DFT results

formula	space group	system	method	remark	result
NbTi3O8	Cm	P substituting for O (site 3 of 8), 1 in 24	r2SCAN meta-GGA	-	lattice constant a 10.62 Å; lattice constant b 3.801 Å; lattice constant c 7.859 Å; mean distance from the doped site to its 3 nearest neighbours 2.287 Å; change in volume per atom 3.628 %
MgNb2S4	Pnnm	-	r2SCAN meta-GGA	-	lattice constant a 5.803 Å; lattice constant b 12.90 Å; lattice constant c 3.386 Å
KAgCO3	Ibca	F substituting for O (4-fold site), 1 in 12	HSE06 hybrid DFT	-	lattice constant a 5.874 Å; lattice constant b 6.109 Å; lattice constant c 21.15 Å; mean distance from the doped site to its nearest neighbour 1.382 Å; change in volume per atom 4.086 %
Au4PtSc5	#123	-	r2SCAN meta-GGA	doubtful: the k-mesh, or the interpolation on it, may be too coarse	lattice constant a 3.351 Å; lattice constant c 16.96 Å
AlZn4Cu4	#139	point defect Hg_{Zn}, sublattice concentration 1/12	r2SCAN meta-GGA	-	lattice constant a 7.865 Å; lattice constant c 3.818 Å; mean distance from the doped site to its 12 nearest neighbours 2.706 Å; change in volume per atom 2.452 %
Mg2SrBaSi2	#99	point defect P_{Si} (site 2 of 2), sublattice concentration 1/16	r2SCAN meta-GGA	-	lattice constant a 4.588 Å; lattice constant c 7.676 Å; mean distance from the doped site to its 4 nearest neighbours 2.770 Å; change in volume per atom -0.752 %
RhZrAs	#62	-	r2SCAN meta-GGA	-	lattice constant a 6.651 Å; lattice constant b 3.928 Å; lattice constant c 7.583 Å
Mg2C3	#14	-	HSE06 hybrid DFT	-	lattice constant a 5.265 Å; lattice constant b 6.395 Å; lattice constant c 3.716 Å
NiCo5Ru	#160	-	r2SCAN meta-GGA	-	lattice constant a 2.532 Å; lattice constant c 42.96 Å; density 9.490 g/cm³; mean distance to the nearest neighbour 2.482 Å; shortest distance between two atoms 2.464 Å
PbPt5Si	#123	point defect As_{Si}, sublattice concentration 1/4	r2SCAN meta-GGA	-	lattice constant a 4.007 Å; lattice constant c 7.238 Å; mean distance from the doped site to its 8 nearest neighbours 2.501 Å; change in volume per atom 0.922 %
ordered Sn0.1875Si0.3125Ge0.5	#6	point defect Bi_{Sn} (site 1 of 3), sublattice concentration 1/6	r2SCAN meta-GGA	-	lattice constant a 7.073 Å; lattice constant b 4.078 Å; lattice constant c 13.63 Å; mean distance from the doped site to its 4 nearest neighbours 2.726 Å; change in volume per atom 1.129 %
ilmenite-type SnZnO3	#148	point defect Cu_{Sn}, sublattice concentration 1/8	r2SCAN meta-GGA	-	lattice constant a 5.260 Å; lattice constant c 14.02 Å; mean distance from the doped site to its 6 nearest neighbours 1.976 Å; change in volume per atom -1.792 %
Cu2NiO4	#70	-	r2SCAN meta-GGA	-	lattice constant a 7.733 Å; lattice constant b 7.773 Å; lattice constant c 9.856 Å
Al5Ga3P5Sb3	#25	-	r2SCAN meta-GGA	-	lattice constant a 4.048 Å; lattice constant b 4.050 Å; lattice constant c 22.90 Å
HfTiSi	P-62m	-	r2SCAN meta-GGA	-	lattice constant a 6.981 Å; lattice constant c 3.648 Å; density 8.233 g/cm³; mean distance to the nearest neighbour 2.646 Å; shortest distance between two atoms 2.521 Å
4Hb-TaS2	-	point defect Ge_{Ta} (site 1 of 2), sublattice concentration 1/12	rVV10	-	lattice constant a 3.424 Å; lattice constant c 23.73 Å; mean distance from the doped site to its 6 nearest neighbours 2.512 Å; change in volume per atom 1.662 %
Ta4N5	#87	point defect Se_{N} (5-fold site), sublattice concentration 1/20	r2SCAN meta-GGA	-	lattice constant a 6.903 Å; lattice constant c 4.350 Å; mean distance from the doped site to its 5 nearest neighbours 2.549 Å; change in volume per atom 3.115 %
NbZrCN	#156	point defect Hf_{Zr} (site 3 of 3), sublattice concentration 1/12	r2SCAN meta-GGA	-	lattice constant a 3.134 Å; lattice constant c 16.59 Å; mean distance from the doped site to its 6 nearest neighbours 2.286 Å; change in volume per atom -0.166 %
MgCu5	-	(110) film, about 10 Å thick ({311} on the underlying cubic axes)	DFT (PBEsol)	-	lattice constant a 4.488 Å; lattice constant b 5.164 Å; mean distance to the nearest neighbour 2.457 Å; height between the outermost atoms 8.564 Å
TiRu2IrCo4	C2/m	Zn substituting for Co (site 1 of 3), 1 in 16	DFT (PBEsol)	-	lattice constant a 8.854 Å; lattice constant b 5.156 Å; lattice constant c 5.134 Å; mean distance from the doped site to its 12 nearest neighbours 2.618 Å; change in volume per atom 0.959 %
Ga2Cu3Ca2	#12	point defect Sn_{Ga}, sublattice concentration 1/8	r2SCAN meta-GGA	-	lattice constant a 10.79 Å; lattice constant b 4.091 Å; lattice constant c 6.864 Å; mean distance from the doped site to its 5 nearest neighbours 2.622 Å; change in volume per atom 1.537 %
Zn2MgRb2Se4	#12	point defect Cu_{Mg}, sublattice concentration 1/4	HSE06 hybrid DFT	-	lattice constant a 16.12 Å; lattice constant b 3.990 Å; lattice constant c 7.876 Å; mean distance from the doped site to its 10 nearest neighbours 3.077 Å; change in volume per atom -0.116 %
HgPo	#152	-	r2SCAN meta-GGA	-	lattice constant a 4.768 Å; lattice constant c 10.60 Å
ZnAcPO	#166	point defect Lu_{Ac}, sublattice concentration 1/8	r2SCAN meta-GGA	-	lattice constant a 4.086 Å; lattice constant c 32.27 Å; mean distance from the doped site to its 4 nearest neighbours 2.202 Å; change in volume per atom -2.364 %